Calculated properties

TiSe/AlGaN2(10-10) interface by r²SCAN with HSE06 band edges (remark: this method failed its lab check) → electron Schottky barrier 1.23 eV, hole Schottky barrier 2.96 eV
Pt2Si on AlGaN2(10-10) by DFT (r2SCAN) → interfacial energy σ 1.48 J m-2
NaCl(110) [Fm-3m]/SrAgP(10-10) [P6_3/mmc] interface by r²SCAN+rVV10 → work per unit area to separate the interface into two free surfaces 0.32 J m-2, shortest nearest-neighbour distance across the interface 2.83 Å, interface dipole -1.50 eV
WO3(001) (monoclinic tungsten trioxide type)/Pt(111) interface by r²SCAN+rVV10 → interfacial spacing d 1.95 Å
Au3Zn/GaN(10-10) interface by r²SCAN with HSE06 band edges (remark: this method failed its lab check) → electron Schottky barrier 1.27 eV, hole Schottky barrier 1.88 eV
1L-SnO/Ir(111) by r²SCAN+rVV10 with HSE06 band edges (remark: this method failed a lab check: a barrier's change between two contacts, against spectra) → electron Schottky barrier 1.688 eV, hole Schottky barrier 2.30 eV
Ir3Si4(100) [Pnma]/CaSO4(001) [Cmcm] interface by r²SCAN+rVV10 → shortest nearest-neighbour distance across the interface 1.83 Å, interface dipole 1.49 eV
Amm2 BaTiO3(010) on P31c Si3N4(10-10) by r²SCAN+rVV10 with HSE06 band edges → barrier height for holes going from the film to the substrate -1.90 eV, barrier height for electrons going from the substrate to the film -4.53 eV